Calculated properties

crystal, space group, functional, result
CsTlCu2Br2Cl2, No. 5, PBEsol, formation energy -0.9 eV per atom
MgCdZn2Te4, No. 82, PET-MAD-S 1.6 (machine-learned potential), bulk modulus K 42 GPa